Within DFT (r2SCAN), the (10-10) surface plane of In3RhIr2Mg3 (P-62m) (13.2 Å slab) is found to have a density of states within about 0.2 eV of the Fermi level of 0.411 states/eV per atom. The (010) surface plane of In2Ni (Fddd) (9.4 Å slab) was studied in BEEF-vdW, where its density of states within about 0.2 eV of the Fermi level equals 0.476 states/eV per atom. The (110) surface plane of Au3RhHf2 (P4mm) (7.4 Å slab) was studied in TM, where its density of states within about 0.2 eV of the Fermi level equals 0.602 states/eV per atom. Within hybrid DFT (HSE06), the (10-11) surface plane of Cu2Ni2Ru (R-3m) (4.4 Å slab) is found to have a density of states within about 0.2 eV of the Fermi level of 0.522 states/eV per atom. Within DFT (r2SCAN), a (0001) film of AgRu2Y4 (ca. 8 Å thick, in the ordered crystal's own setting, outermost Y sites occupied by La) is found to have a density of states within about 0.2 eV of the Fermi level of 0.492 states/eV per atom. The (11-20) surface plane of ZnPd4Sc2Y (R-3m) (11.4 Å slab) was studied in DFT (r2SCAN), where its density of states within about 0.2 eV of the Fermi level equals 0.654 states/eV per atom. Zr2S3 (C2/m) was studied in DFT (LDA), where its density of states within about 0.2 eV of the Fermi level equals 0.480 states/eV per atom. PtCoFe2B2 (Fmm2) was studied in DFT (r2SCAN), where its density of states within about 0.2 eV of the Fermi level equals 0.449 states/eV per atom, its spin polarisation near the Fermi level equals -53.37 % and its largest spin moment on one atom equals 2.627 μB. PtRh2 (I4/mmm) was studied in rev-vdW-DF2, where its density of states within about 0.2 eV of the Fermi level equals 1.560 states/eV per atom and its mean Fermi velocity equals 4.306 10⁵ m/s. Within DFT (PBEsol), the (10-10) surface plane of Cd2Yb (P63/mmc) (5.1 Å slab) (remark: doubtful) is found to have a density of states within about 0.2 eV of the Fermi level of 1.471 states/eV per atom. Within GAM, the (010) surface plane of Nb3As2P (Imm2) (10.2 Å slab) is found to have a density of states within about 0.2 eV of the Fermi level of 0.600 states/eV per atom. Within r2SCAN+D3(BJ)-ATM, the (10-10) surface of Ca2Ag6Zn (P-3m1) (10.1 Å film) (remark: doubtful) is found to have a density of states within about 0.2 eV of the Fermi level of 0.391 states/eV per atom. Within N12, the (110) surface plane of Cu2Au (I4/mmm) (6.5 Å slab) is found to have a density of states within about 0.2 eV of the Fermi level of 0.250 states/eV per atom. PdRuYLa (F-43m) was studied in hybrid DFT (HSE06), where its density of states within about 0.2 eV of the Fermi level equals 0.457 states/eV per atom and its mean Fermi velocity equals 4.758 10⁵ m/s. Within optB88-vdW, a (001) film of Zn3Y (~10 Å thick, outermost Zn replaced by Hg) is found to have a density of states within about 0.2 eV of the Fermi level of 0.579 states/eV per atom. Within HISS, the (010) surface of NbPtSi (Pnma) (7.6 Å film) is found to have a density of states within about 0.2 eV of the Fermi level of 0.568 states/eV per atom.